Calculated properties

K$_2$HgO$_2$(001) (I4/mmm) covered by ZnCl$_2$(010) (Pna2$_1$)
functional: r2SCAN+rVV10
work of separation: 0.157 J/m²
shortest distance across: 3.35 Å
interface dipole: 0.747 eV

Fm-3m TiN(100) on Cmcm Fe3Al2Si4(001)
functional: r2SCAN+rVV10
work of separation: 2.81 J/m²
shortest distance across: 1.89 Å
contact potential: -1.18 eV

Ti$_3$Pt/Al$_2$O$_3$ gate stack
functional: r2SCAN
remark: a learned potential made the glass; this method failed a lab check: effective work function on HfO₂
effective work function: 3.80 eV

NaTa$_{0.25}$Sb$_{0.75}$O$_3$–AgNbO$_3$ heterointerface on GdScO$_3$(001)
functional: a dielectric-dependent hybrid + spin-orbit coupling
remark: this method failed a lab check: barrier for electrons
electron barrier from the first layer into the second: -0.338 eV

MgZr3N [P3m1]
functional: r2SCAN+rVV10
work of adhesion to Mg(0001) by r2SCAN+rVV10: 2.79 J/m²
wetting ratio with Mg(0001) by r2SCAN+rVV10: 1.97

film of ZnSe$_2$(100) (Pa$\bar{3}$) on MgSe$_2$(100) (Pa$\bar{3}$)
functional: r2SCAN+rVV10 with HSE06 band edges
valence offset (film less substrate): 0.828 eV
conduction offset (film less substrate): -0.185 eV

Y$_3$Zr$_3$NiSb$_2$(11$\bar{2}$0) surface [No. 189], spin polarization neglected
functional: PBEsol
surface energy: 1.23 J/m2

ZnO–Mg$_{0.375}$Zn$_{0.625}$O heterointerface on Al$_{0.5}$Ga$_{0.5}$N(0001)
functional: HSE06 + spin-orbit coupling
remark: this method failed a lab check: barrier for holes
hole barrier from the first layer into the second: 0.363 eV

Pm-3m CsCl(110) on P4mm PbTiO3(100)
functional: r2SCAN+rVV10 with HSE06 band edges
valence offset (film less substrate): -1.56 eV
conduction offset (film less substrate): 2.17 eV

ZrO$_2$(110) (Pca2$_1$) covered by NaAlF$_4$(010) (Cmcm)
functional: r2SCAN+rVV10
work of separation: 1.35 J/m²
shortest distance across: 2.16 Å
interface dipole: -1.04 eV

film of AlP(110) (F$\bar{4}$3m) on Y$_2$O$_3$(110) (Ia$\bar{3}$)
functional: r2SCAN+rVV10 with HSE06 band edges
valence offset (film less substrate): 3.08 eV
conduction offset (film less substrate): -0.334 eV

film of GaAs(110) (F$\bar{4}$3m) on CaO(100) (Fm$\bar{3}$m)
functional: r2SCAN+rVV10 with HSE06 band edges
valence offset (film less substrate): 1.82 eV
conduction offset (film less substrate): -2.19 eV

film of CaF$_2$(111) (Fm$\bar{3}$m) on SnO$_2$(100) (P4$_2$/mnm)
functional: r2SCAN+rVV10 with HSE06 band edges
valence offset (film less substrate): -1.76 eV
conduction offset (film less substrate): 4.88 eV

film of TeO$_3$(01$\bar{1}$2) (R$\bar{3}$c) on Al$_2$O$_3$(01$\bar{1}$2) (R$\bar{3}$c)
functional: r2SCAN+rVV10 with HSE06 band edges
valence offset (film less substrate): -0.0728 eV
conduction offset (film less substrate): -5.12 eV

Ga$_2$Se$_3$(010) (Cc) covered by CaS(100) (Fm$\bar{3}$m)
functional: r2SCAN+rVV10
work of separation: 0.581 J/m²
shortest distance across: 2.39 Å
interface dipole: -1.49 eV

LiCuS [No. 194]
functional: r2SCAN
net magnetic moment: 0.00 μB/atom